Calculated properties

formula; space group; case; method; result
K2Au15Pb2; R-3m; -; r²SCAN; "crystal density 14.35 g/cm³; E_compound − E_competing phases 44 meV/atom; crystal binding energy relative to isolated atoms 3.22 eV/atom; density of states at the Fermi level 0.32 per eV per atom"
ZrVF6; Fm-3m; gap: HSE06, wavelength: 589, thickness: 500; r2SCAN+U with independent particles and HSE06's gap; high-frequency dielectric constant ε∞ in the independent-particle approximation 2.32
AgRuF7; P2_1/m; -; r2SCAN+rVV10; net magnetic moment μ 0.00 μ_B/atom
FeOCl·H2O; P2_1; -; GGA-PBE; "crystal density 2.11 g/cm³; E_compound − E_competing phases 17 meV/atom; crystal binding energy relative to isolated atoms 3.89 eV/atom"